First-principles data

Calculations on GeSeTe (P2<sub>1</sub>/m, #11) with rev-vdW-DF2 yield a density of states within about 0.2 eV of the Fermi level of 0.078 states/eV per atom.
Calculations on RuPtGeSi (Pm, #6) with SCAN yield a density of states within about 0.2 eV of the Fermi level of 0.102 states/eV per atom.
Calculations on Ga (Im-3m) with DFT-PBEsol yield a density of states within about 0.2 eV of the Fermi level of 0.403 states/eV per atom, a mean Fermi velocity of 16.35 10⁵ m/s and an energy relative to the Pa-3 structure of -6.26 meV/atom.
Calculations on Ni<sub>2</sub>CoMnB<sub>4</sub> (Pm, #6) with DFT-PBEsol yield a density of states within about 0.2 eV of the Fermi level of 0.452 states/eV per atom.